Simulation summary

## bare (111) face of copper, reaction Ru(tmm)(CO)3 → Ru(CO)3* + tmm* (Ru(tmm)(CO)3 = tricarbonyl(trimethylenemethane)ruthenium) at a full inhibitor layer of hexanethiol (bound by HexSH → C6H13S* + ½ H2; 6.1 per nm²), 1.48 nm² periodic slab, gas held at 10 Pa
transition-state theory on optB88-vdW//r2SCAN+rVV10 results
remark: not checked against measurements; from a constrained structure, not a true saddle; the final products' energy is unknown; the inhibitors move aside, over an unknown barrier; with estimated vibrations
log10 of net reaction events per site per second at 150 °C, disregarding competing reactions: -93.7
log10 of net reaction events per site per second at 250 °C, disregarding competing reactions: -75.8
log10 of net reaction events per site per second at 350 °C, disregarding competing reactions: -63.7

## non-crystalline SiO2 with 4.1 surface OH groups per square nanometer, reaction O-H* + WF6 → O-WF5* + HF, 1.45 nm² periodic slab, gas held at 10 Pa
transition-state theory on optB88-vdW//r2SCAN+rVV10 results
remark: r2SCAN+rVV10 missed its lab check on sticking probabilities; one patch of a glass that a learned potential made; the slab has a lower form
log10 of net reaction events per site per second at 150 °C, disregarding competing reactions: -2.4
log10 of net reaction events per site per second at 250 °C, disregarding competing reactions: -2.2
log10 of net reaction events per site per second at 350 °C, disregarding competing reactions: -2.0
log10 of net reaction events per site per second at 450 °C, disregarding competing reactions: -1.9

## bare (110) face of tungsten, reaction HfCl4 → HfCl3* + Cl* at a full inhibitor layer of trimethoxy(phenyl)silane (bound by SiPh(OMe)3 → SiC9H13O3* + ½ H2; 1.3 per nm²), less one molecule per cell,, 1.48 nm² periodic slab, gas held at 10 Pa
transition-state theory on optB88-vdW//r2SCAN+rVV10 results
remark: not checked against measurements; the product can fall back, so it assumes a further step that takes 1 s; with estimated vibrations
log10 of net reaction events per site per second at 150 °C, disregarding competing reactions: -0.1
log10 of net reaction events per site per second at 250 °C, disregarding competing reactions: 0.0
log10 of net reaction events per site per second at 350 °C, disregarding competing reactions: 0.1

## non-crystalline TiO2 with 4.1 surface OH groups per square nanometer, reaction O-H* + TiCl4 → O-TiCl3* + HCl, 1.46 nm² periodic slab, gas held at 10 Pa
transition-state theory on optB88-vdW//r2SCAN+rVV10 results
remark: r2SCAN+rVV10 missed its lab check on sticking probabilities; a higher saddle may lie on the way; one patch of a glass that a learned potential made; the adsorbed molecule has a nearly broken bond
log10 of net reaction events per site per second at 150 °C, disregarding competing reactions: 4.3
log10 of net reaction events per site per second at 250 °C, disregarding competing reactions: 4.2
log10 of net reaction events per site per second at 350 °C, disregarding competing reactions: 4.2
log10 of net reaction events per site per second at 450 °C, disregarding competing reactions: 4.2

## non-crystalline HfO2 with 6.7 surface OH groups per square nanometer, reaction O-H* + HfCp2Cl2 → O-Hf(C5H5)Cl2* + CpH (HfCp2Cl2 = dichlorobis(cyclopentadienyl)hafnium) at a full inhibitor layer of bis(dimethylamino)dimethylsilane (bound by SiMe2(NMe2)2 + H* → SiC4H12N* + C2H7N; 1.7 per nm²), less one molecule per cell,, 1.19 nm² periodic slab, gas held at 10 Pa
transition-state theory on HSE06-D3(BJ)//r2SCAN+rVV10 results
remark: not checked against measurements; from a constrained structure, not a true saddle; one patch of a glass that a learned potential made; with estimated vibrations
log10 of net reaction events per site per second at 150 °C, disregarding competing reactions: -16.8
log10 of net reaction events per site per second at 250 °C, disregarding competing reactions: -11.4
log10 of net reaction events per site per second at 350 °C, disregarding competing reactions: -9.2

## bare Si(100), with buckled dimers (p(2×2)), reaction GeCl4 → GeCl3* + Cl*, 1.18 nm² cell, gas at 10 Pa
transition-state theory on r2SCAN+rVV10 results
remark: this method missed its lab check on sticking probabilities; a lower path may exist; a lower, reacted state exists
log10 of net reaction events per site per second at 150 °C, disregarding competing reactions: 3.7
log10 of net reaction events per site per second at 250 °C, disregarding competing reactions: 3.2
log10 of net reaction events per site per second at 350 °C, disregarding competing reactions: 2.8
log10 of net reaction events per site per second at 450 °C, disregarding competing reactions: 2.5

## amorphous Si3N4, surface groups: 4.3 NH2/nm² + 4.3 NH/nm², reaction [C5HF6O2]* + Ru(tmm)(CO)3 → [C5HF6O2]Ru(tmm)(CO)2* + CO (Ru(tmm)(CO)3 = tricarbonyl(trimethylenemethane)ruthenium) at a full inhibitor layer of hexafluoroacetylacetone (enol) (bound by Hhfac + NH2* → C5HO2F6* + NH3; 1.7 per nm²), less one molecule per cell,, 1.16 nm² periodic slab, gas held at 10 Pa
transition-state theory on HSE06-D3(BJ)//r2SCAN+rVV10 results
remark: not checked against measurements; its edge-sharing tetrahedra may be unusually reactive; one patch of a glass that a learned potential made; the slab has a lower form; with estimated vibrations
log10 of net reaction events per site per second at 150 °C, disregarding competing reactions: -15.8
log10 of net reaction events per site per second at 250 °C, disregarding competing reactions: -12.9
log10 of net reaction events per site per second at 350 °C, disregarding competing reactions: -10.9

## bare (110) face of molybdenum, reaction Hf(NMe2)4 → C8H23HfN4* + H* (by C-H scission; Hf(NMe2)4 = tetrakis(dimethylamido)hafnium) at a full inhibitor layer of pyridine (bound by pyridine → C5H4N* + ½ H2; 4.6 per nm²), 1.54 nm² periodic slab, gas held at 10 Pa
transition-state theory on optB88-vdW//r2SCAN+rVV10 results
remark: not checked against measurements; a product has no bond to the surface, and might desorb; assumes that the H is carried off; with estimated vibrations
log10 of net reaction events per site per second at 150 °C, disregarding competing reactions: -21.0
log10 of net reaction events per site per second at 250 °C, disregarding competing reactions: -18.2
log10 of net reaction events per site per second at 350 °C, disregarding competing reactions: -16.2

## non-crystalline Al2O3 with 7.2 surface OH groups per square nanometer, reaction [C2H3O2]* + MoO2Br2 → Br* + [C2H3O2]MoO2Br* at a full inhibitor layer of acetic acid (bound by AcOH + OH* → C2H3O2* + H2O; 5.4 per nm²), 1.11 nm² periodic slab, gas held at 10 Pa
transition-state theory on ωB97M-V//r2SCAN+rVV10 results
remark: not checked against measurements; a chelated product may be lower; from a constrained structure, not a true saddle; includes a rearrangement of the surface; one patch of a glass that a learned potential made; other bonds change too; the product can fall back, so it assumes a further step that takes 1 s; the reference layer relaxed to a lower form; the slab has a lower form; with estimated vibrations
log10 of net reaction events per site per second at 250 °C, disregarding competing reactions: -15.7
log10 of net reaction events per site per second at 400 °C, disregarding competing reactions: -15.3
log10 of net reaction events per site per second at 550 °C, disregarding competing reactions: -15.0

## non-crystalline Ta2O5 with 4.7 surface OH groups per square nanometer, reaction [C5H7O2]* + Ru(EtCp)2 → EtCp* + [C5H7O2]Ru(EtCp)* (Ru(EtCp)2 = bis(ethylcyclopentadienyl)ruthenium) at a full inhibitor layer of acetylacetone (enol) (bound by Hacac + OH* → C5H7O2* + H2O; 3.1 per nm²), 1.27 nm² periodic slab, gas held at 10 Pa
transition-state theory on HSE06-D3(BJ)//r2SCAN+rVV10 results
remark: not checked against measurements; a higher saddle may lie on the way; crowded by its periodic images; from a constrained structure, not a true saddle; one patch of a glass that a learned potential made; the constraint may raise the top; the product can fall back, so it assumes a further step that takes 1 s; the slab has a lower form; with estimated vibrations
log10 of net reaction events per site per second at 150 °C, disregarding competing reactions: -47.9
log10 of net reaction events per site per second at 250 °C, disregarding competing reactions: -41.6
log10 of net reaction events per site per second at 350 °C, disregarding competing reactions: -37.4

## clean TiN(100) surface, reaction MoO2Br2 → MoO2Br2* (between the inhibitors) at a full inhibitor layer of aniline (bound by aniline → C6H6N* + ½ H2; 4.5 per nm²), 1.78 nm² periodic slab, gas held at 10 Pa
transition-state theory on optB88-vdW//r2SCAN+rVV10 results
remark: not checked against measurements; from a constrained structure, not a true saddle; its electronic state is in doubt; the top may be a constrained point on the way into the layer; with estimated vibrations
log10 of net reaction events per site per second at 250 °C, disregarding competing reactions: -5.9
log10 of net reaction events per site per second at 400 °C, disregarding competing reactions: -4.8
log10 of net reaction events per site per second at 550 °C, disregarding competing reactions: -4.1

## Ru(0001) surface covered by a quarter monolayer of oxygen on hcp sites in a (2×2) pattern, reaction H2 → H* + H* (on the surface's metal atoms), 1.01 nm² periodic slab, gas held at 10 Pa
transition-state theory on r2SCAN+rVV10 results
remark: this method missed its lab check on barriers; assumes that the H is carried off
log10 of net reaction events per site per second at 150 °C, disregarding competing reactions: 5.3
log10 of net reaction events per site per second at 250 °C, disregarding competing reactions: 5.2
log10 of net reaction events per site per second at 350 °C, disregarding competing reactions: 5.2
log10 of net reaction events per site per second at 450 °C, disregarding competing reactions: 5.1